amorphous Al$_2$O$_3$ film on amorphous InGaZnO$_4$, O atom (bonded to 1 Al at 1.81 Å and 2 Ga at 1.88 to 1.94 Å; 4.5 Å from the defect's centre; 0.1 Å into the amorphous Al2O3 from the interface) at an O vacancy (charge +2; 0.2 Å into the amorphous InGaZnO4 from the interface) in a stack by PBEsol ΔSCF on HSE06 geometries (remark: atoms' shifts narrowly missed their lab check; one small model of the interface; includes a wider rearrangement of the stack) => final-state (screening) part of the O 1s shift (relative to the mean line inside the amorphous Al2O3 without the defect) -0.60 eV
hydroxylated (0001) slab of wurtzite ZnO (bridging OH: 5.6 nm⁻²), surface O atom (bonded to H and 2 Zn; donating an H bond to O; 0.1 Å above the adsorbate-free surface's top heavy atom) beside the adsorbed product of the step O-H* + Ga(NMe2)3 → O-Ga(NMe2)2* + HNMe2, θ = 0.92 nm⁻² by r2SCAN ΔSCF on r2SCAN+rVV10 geometries (remark: its lab check passed, but had no case like this; the slab has an unscreened polarization field; the product may have lower forms; less sure, as electrons probably drifted into a level that the hole pulls down) => final-state (screening) part of the O 1s shift (relative to the substrate's own line) 0.81 eV